Within DFT (r2SCAN), TaSi2C3 in P3m1 (+1% uniaxial strain along [0001]) is found to have a lowest optical phonon at the zone centre (negative if imaginary) of 97.50 cm⁻¹.